DFT results

intermetallic Li2MgPb (space group Fm-3m); PBEsol; phonon contribution to the resistivity at T = 300 K along the best-conducting axis 18.16 uOhm cm; ρ_max/ρ_min over crystal directions 1.00; phonon-limited electrical resistivity at 77 K from the Ziman formula 3.51 uOhm cm; temperature coefficient of resistivity (TCR) due to electron-phonon scattering at 300 K 0.36 % per K; Drude scattering time τ at 300 K 10.6 fs; plasma frequency (PBEsol) 5.05 eV
intermetallic Li3Au (space group Fm-3m); PBEsol; phonon contribution to the resistivity at T = 300 K along the best-conducting axis 23.09 uOhm cm; ρ_max/ρ_min over crystal directions 1.00; phonon-limited electrical resistivity at 77 K from the Ziman formula 4.53 uOhm cm; temperature coefficient of resistivity (TCR) due to electron-phonon scattering at 300 K 0.36 % per K; Drude scattering time τ at 300 K 6.0 fs; plasma frequency (PBEsol) 5.94 eV
intermetallic IrCuBe2 (space group Fm-3m); PBEsol; phonon contribution to the resistivity at T = 300 K along the best-conducting axis 5.89 uOhm cm; ρ_max/ρ_min over crystal directions 1.00; phonon-limited electrical resistivity at 77 K from the Ziman formula 0.79 uOhm cm; temperature coefficient of resistivity (TCR) due to electron-phonon scattering at 300 K 0.41 % per K; Drude scattering time τ at 300 K 14.1 fs; plasma frequency (PBEsol) 7.68 eV
PtGa (space group P213); PBEsol; phonon contribution to the resistivity at T = 300 K along the best-conducting axis 27.60 uOhm cm; ρ_max/ρ_min over crystal directions 1.00; phonon-limited electrical resistivity at 77 K from the Ziman formula 5.35 uOhm cm; temperature coefficient of resistivity (TCR) due to electron-phonon scattering at 300 K 0.35 % per K; Drude scattering time τ at 300 K 17.4 fs; plasma frequency (PBEsol) 3.19 eV
Sr4AlGe3 (space group Pmm2); r²SCAN; phonon contribution to the resistivity at T = 300 K along the best-conducting axis 29.17 uOhm cm; ρ_max/ρ_min over crystal directions 30.76; Ziman resistivity ρe-ph at T = 77 K (r²SCAN) 8.78 uOhm cm; r2SCAN phonon-limited TCR at 300 K 0.36 % per K; r2SCAN Drude scattering time τ at 300 K 20.4 fs; Drude plasma frequency calculated with r2SCAN 2.17 eV
intermetallic Hf2TaTc2Ir (space group P4/mmm); PBEsol; phonon contribution to the resistivity at T = 300 K along the best-conducting axis 10.19 uOhm cm; ρ_max/ρ_min over crystal directions 1.24; phonon-limited electrical resistivity at 77 K from the Ziman formula 1.68 uOhm cm; temperature coefficient of resistivity (TCR) due to electron-phonon scattering at 300 K 0.362 % per K; Drude scattering time τ at 300 K 24.6 fs; plasma frequency (PBEsol) 4.28 eV
platinum indium antimonide (Pt2InSb) (space group P-6m2); r²SCAN; phonon contribution to the resistivity at T = 300 K along the best-conducting axis 7.67 uOhm cm
intermetallic BaCo2Ga9 (space group P6/mmm); PBEsol; phonon contribution to the resistivity at T = 300 K along the best-conducting axis 15.18 uOhm cm; ρ_max/ρ_min over crystal directions 1.82; phonon-limited electrical resistivity at 77 K from the Ziman formula 3.86 uOhm cm; temperature coefficient of resistivity (TCR) due to electron-phonon scattering at 300 K 0.36 % per K; Drude scattering time τ at 300 K 21.6 fs; plasma frequency (PBEsol) 3.23 eV
ordered PaAs0.5P0.5 (space group R-3m); PBEsol; phonon contribution to the resistivity at T = 300 K along the best-conducting axis 11.66 uOhm cm; ρ_max/ρ_min over crystal directions 1.23; phonon-limited electrical resistivity at 77 K from the Ziman formula 2.23 uOhm cm; temperature coefficient of resistivity (TCR) due to electron-phonon scattering at 300 K 0.36 % per K; Drude scattering time τ at 300 K 54.3 fs; plasma frequency (PBEsol) 2.69 eV
intermetallic AuIn (space group P6_3/mmc); PBEsol; phonon contribution to the resistivity at T = 300 K along the best-conducting axis 9.63 uOhm cm; ρ_max/ρ_min over crystal directions 1.44; phonon-limited electrical resistivity at 77 K from the Ziman formula 2.44 uOhm cm; temperature coefficient of resistivity (TCR) due to electron-phonon scattering at 300 K 0.34 % per K; Drude scattering time τ at 300 K 7.5 fs; plasma frequency (PBEsol) 7.82 eV
Ti2SiN (space group P6_3/mmc); r²SCAN; phonon contribution to the resistivity at T = 300 K along the best-conducting axis 9.64 uOhm cm; ρ_max/ρ_min over crystal directions 4.53; Ziman resistivity ρe-ph at T = 77 K (r²SCAN) 1.15 uOhm cm; r2SCAN phonon-limited TCR at 300 K 0.434 % per K; r2SCAN Drude scattering time τ at 300 K 15.4 fs; Drude plasma frequency calculated with r2SCAN 4.94 eV
rock salt SnAs; r²SCAN; phonon contribution to the resistivity at T = 300 K along the best-conducting axis 9.39 uOhm cm; ρ_max/ρ_min over crystal directions 1.00; Ziman resistivity ρe-ph at T = 77 K (r²SCAN) 1.69 uOhm cm; r2SCAN phonon-limited TCR at 300 K 0.35 % per K; r2SCAN Drude scattering time τ at 300 K 6.7 fs; Drude plasma frequency calculated with r2SCAN 8.80 eV